First-principles data

At the r²SCAN with HSE06 band edges + a polaron self-interaction correction level, the point defect Al_Si in orthorhombic Si2CN4 in No. 41 (remark: the host's gap may be too narrow; this method missed its lab check) shows an acceptor ionization energy (0/-) of 1.35 eV and an acceptor level (0/-) below E_c of 4.42 eV.